Compound; Symmetry; Case; Functional; Remark; Result; lab value
monoclinic MgPb₃I₈; #10; -; PBE+D3; -; computed direct band gap 2.547 eV; -
monoclinic NbWMoS₆; #8; free-standing 2D crystal, 1-layer slab; DFT (PBEsol); -; work function Φ 5.94 eV; -
WMoO6; Pm; -; vdW-DF-C09; -; ΔH_f -2.18 eV/atom; -
orthorhombic ordered W₀.₇₅Mo₀.₂₅Se₂; #25; Bi-on-Se substitution (site 3 of 4), 1 of 16 replaced; r²SCAN+rVV10; doubtful: the moment doesn't fit the electron count, so bands are partly filled on this k-mesh; "net magnetic moment of the simulation cell (spin only) 0.826 Bohr magnetons; maximum site-projected spin moment 0.162 Bohr magnetons"; -
rhombohedral Ag₂Nb₄O₁₁; #161; N-on-O substitution (site 5 of 5), 1 of 22 replaced; DFT (r2SCAN); -; "net magnetic moment of the simulation cell (spin only) 1.001 Bohr magnetons; maximum site-projected spin moment 0.325 Bohr magnetons"; -
3R-tantalum(IV) sulfide; -; free-standing 2D crystal, 1-layer slab; optB88-vdW; -; ΔH_f -1.22 eV/atom; -
CaCo2P2; I4/mmm; neutral P-on-Co antisite, 25-atom cell; DFT (r2SCAN); -; "average outward displacement of the defect's nearest neighbors 0.176 Å; maximum displacement of a host atom from its unrelaxed position 0.176 Å"; -
monoclinic W₂MoGe₃Si₃; #8; -; DFT (PBE); -; average volume per atom 14.5 Å^3/atom; -
tetragonal ordered Sn₀.₁Si₀.₄Ge₀.₅; #119; neutral vacant Ge site (site 1 of 3), 30-atom supercell; DFT (PBE); -; computed ε(lowest unoccupied) − ε(highest occupied) 0.000 eV; -
InGaAs2; P3m1; -; SCAN; -; average volume per atom 25.5 Å^3/atom; -
ZrTiSe₂Te₂; -; I-on-Se substitution (next to 2 Ti and 1 Zr) in a sheet, 25% I doping; DFT (PBEsol); doubtful; work function Φ 4.72 eV; -
fcc palladium; -; -; DFT (PBE); -; "density of electronic states g(E) within roughly 0.2 eV on either side of the Fermi level 2.242 states/eV per atom; mean magnitude of the group velocity on the Fermi surface 2.753 10⁵ m/s"; -
tarbuttite (HZn₂PO₅); -; Cu-on-Zn substitution (site 1 of 2), 1 of 8 replaced; DFT (PBEsol); -; "cell length a 5.551 Å; lattice constant b 5.625 Å; cell parameter along the c axis 6.510 Å; average distance from the dopant site to its 5 nearest neighbors 2.027 Å; ΔV/V (per-atom volumes) -0.234 %"; -
monoclinic AlInGa₄Se₃S₃; #8; -; PBEsol+D3(BJ); doubtful: it includes the strain energy of another functional's geometry; ΔH_f -0.62 eV/atom; -
rutile titania; #136; -; DFT-LDA; -; ΔH_f -3.43 eV/atom; formation enthalpy -945 kJ/mol, or -3.26 eV/atom (rutile, 298.15 K)
(100)-oriented epsilon-Cu₃Sn surface; #59; thickness t = 4.3 Å; r²SCAN+rVV10; -; computed E_g 0.00 eV; bulk Cu3Sn (phase not stated): band gap 0 eV (a metal, no gap)
NbTa; Cmmm; (100) surface, 8.2 Å film; DFT (PBEsol); -; work function Φ 3.71 eV; -
(112̄0)-oriented trigonal SrCd₂PSb surface; #156; thickness t = 6.8 Å; DFT (PBEsol); -; computed direct band gap 0.445 eV; -
monoclinic CrMoO₆; #11; -; DFT (PBEsol); doubtful: it includes the strain energy of another functional's geometry; ΔH_f -1.72 eV/atom; -
TiGeSi; F222; (110) surface, 6.3 Å film; DFT-LDA; -; work function Φ 4.77 eV; -
rhombohedral ScAlAs₂; #166; -; optB86b-vdW; -; "density of electronic states g(E) within roughly 0.2 eV on either side of the Fermi level 0.188 states/eV per atom; mean magnitude of the group velocity on the Fermi surface 4.677 10⁵ m/s"; -
rhombohedral InAlNSb; #160; -; DFT (r2SCAN); doubtful; density of electronic states g(E) within roughly 0.4 eV on either side of the Fermi level 0.198 states/eV per atom; -
monoclinic MgZn₂CdO₄; #6; -; SevenNet-l3i5 (machine-learned potential); -; K_0 114 GPa; -
rhombohedral ordered In₀.₅Ga₀.₅S; #160; free-standing 2D crystal, N = 2 layers; r²SCAN+rVV10; doubtful; electron affinity (EA) 4.09 eV; -